Calculated properties

formula	space group	system	theory	remark	result
wurtzite AlN	P63mc	Hf on Al's site next to interstitial H, charge -1, spin 1/2, about C1 symmetry, nucleus: Al with 4 N at 1.87 to 1.90 Å, 5.25 Å from the atom with the most spin	r²SCAN on HSE06 geometries	-	e²qQ/h of ²⁷Al 2.23 MHz; site spin magnetisation (Voronoi-cell integration) 0.009 electrons
a shorted capacitor of wurtzite Al0.67Sc0.33N (0001) on Pt(111) and under Ti(0001)	-	8 cation planes thick, ordered alloy with zigzag chains of the rarer cation, fcc Pt and hcp Ti strained to fit the film, single domain, at the top electrode	TASK on r²SCAN+rVV10 geometries	the same calculation in r2SCAN+rVV10 missed its lab check; an electrode reconstructed; an interface reacted; includes any change in the interface's bonding	change in electron barrier height on polarisation reversal (pointing away from the electrode minus towards it) 0.20 eV
o-HfO2	Pca21, No. 29	Hf-site Ta, charge 0, spin 1/2, about C1 symmetry, nucleus: O with 1 Ta at 2.02 Å and 2 Hf at 2.13 to 2.15 Å, 2.02 Å from the atom with the most spin	r²SCAN on HSE06 geometries	the electron may be partly the host's own	¹⁷O quadrupole coupling constant 2.29 MHz; site spin magnetisation (Voronoi-cell integration) 0.035 electrons
SiF2I* → SiFI* + F* on the Si-terminated Mo5Si3(110) surface	-	-	harmonic transition-state theory on optB88-vdW//rev-vdW-DF2	the same calculation in rev-vdW-DF2 missed its lab check on barriers	base-10 logarithm of the forward reaction rate constant in s⁻¹ at 200 °C 6.4; base-10 logarithm of the forward reaction rate constant in s⁻¹ at 300 °C 7.5; base-10 logarithm of the forward reaction rate constant in s⁻¹ at 400 °C 8.3; log10 kb (s⁻¹ per site, unit coverages) at 300 °C 7.7
decomposition of surface-bound OCCH2CC(O)O to surface-bound CCH2CC(O)O and oxygen adatom on Ir(100)	-	-	RPBE//rev-vdW-DF2	not checked against measurements	reaction energy at infinite separation of the adsorbed species 0.12 eV
non-crystalline In-Ga oxide of metal composition In:Ga = 3:1	-	O atom (bonded to 2 In and 1 Ga at 1.89 to 2.11 Å), defect-free quenched configuration #8	HSE06 on r²SCAN geometries	such values missed their lab check; a learned potential made the glass	¹⁷O quadrupolar coupling constant C_Q 4.43 MHz
free-standing ZrO2 slab (parent phase: polar orthorhombic Pca21, orientation: (011), cation layers: 8)	-	polar axis: c, adsorbates: none	r²SCAN+rVV10	not checked against measurements; it may have no barrier to the lower form; only metastable	normalised mid-film polar displacement δ/δ_bulk along the bulk displacement direction 48 %; in-plane cation–anion polar displacement magnitude δ∥ at the film center 0.147 Å; surface-normal component of the polar displacement at mid-thickness (cations vs. anions, toward the positive face) 0.052 Å
thermal atomic layer deposition of copper on Cu(111) from Cu(hfac)(cod) and H2O2, dosed in that order	-	doses: 10 Pa for 2 s then 100 Pa for 10 s, with 5 s purges, cod: 1,5-cyclooctadiene, hfac: hexafluoroacetylacetonate	a mean-field microkinetic model on r²SCAN+rVV10//rev-vdW-DF2 (worse than guessing on published processes)	this model missed its lab check; the precursor already loosens a ligand as it lands; the model has no sink for the precursor's carbon, so any that stays limits growth; saturation is unsure, as dense layers rebuild the surface; no growth of Cu, with solid C favoured; that may be false, as this functional puts deposition too far uphill	net Cu growth per cycle at 100 °C 0.00 atoms/nm²; net Cu growth per cycle at 200 °C 0.00 atoms/nm²